r2SCAN molecular dynamics predicts that the recoil ejection of H2O from the surface of α-cristobalite SiO2(101) with 4.9 F per nm², then modified (added HF: 1.2 per nm²) (kick along the outward normal to the group H2O as a whole, which has no covalent bonds to the surface and whose O lies 0.46 Å below the highest atom, 1.63 nm² cell at 0 K, one trajectory after a recoil of 0.2623 eV) (remark: may be off, as the trajectory didn't conserve energy well) has a kinetic energy of H2O along the surface normal at t = 31.3 fs of 0.24 eV, a kinetic energy of H2O along the surface normal at t = 62.8 fs of 0.21 eV, a kinetic energy of H2O along the surface normal at t = 97.3 fs of 0.19 eV, a kinetic energy of H2O along the surface normal at t = 133.3 fs of 0.18 eV and a kinetic energy of H2O along the surface normal at t = 169.3 fs of 0.17 eV.